TiRuP (Pnma, orthorhombic) | r2SCAN | mean interband ε2 from 800 to 2500 nm 27
Y3RuGa3 (C2/m, monoclinic) | r2SCAN | mean interband ε2 from 800 to 2500 nm 33
Y2Zr2GaSb (I4mm) | r2SCAN | mean interband ε2 from 800 to 2500 nm 28
BaNi3As3 (Pm-3n) | r2SCAN | mean interband ε2 from 800 to 2500 nm 40
Hf3Zr2Mn (Cmmm, orthorhombic) | r2SCAN | mean interband ε2 from 800 to 2500 nm 42
DyAl (Pm-3m, cubic) | r2SCAN | mean interband ε2 from 800 to 2500 nm 18
Lu4B3C4 (P-1, triclinic) | r2SCAN | mean interband ε2 from 800 to 2500 nm 10
Rh3PtGa4 (I4/mmm, tetragonal) | r2SCAN | mean interband ε2 from 800 to 2500 nm 19